Calculated properties

| Formula | Space group | Functional | Magnetization M [μB/atom] |
|---|---|---|---|
| BaZnGe | P4/nmm | r2SCAN | 0.00 |
| Cs6TlTe2 | R-3m | PBE | 0.00 |
| orthorhombic Ba2AsF | Pmmn, No. 59 | r2SCAN | 0.00 |
| La4Co3TiO12 | P-1 | r²SCAN+U | 0.05 |
| EuO(OH) | R-3m | PBE | 1.50 |
| orthorhombic Na2P3 | Fmmm, No. 69 | r²SCAN+rVV10 | 0.00 |
| tetragonal CrFeCsO4 | I-4, No. 82 | PBE | 0.43 |
| orthorhombic BePt2Zr2Si | Pmc21, No. 26 | r2SCAN | 0.00 |